DFT results

Task: estimate the PBEsol result for a (101)-oriented surface of RbFe₂Bi₂ in I4/mmm (film 10.5 angstroms in thickness).
Answer: N(E) within ~0.2 eV of EF 0.625 states/eV per atom, spin polarization ratio near the Fermi energy -17.60 % and largest atomic spin magnetic moment 2.419 Bohr magnetons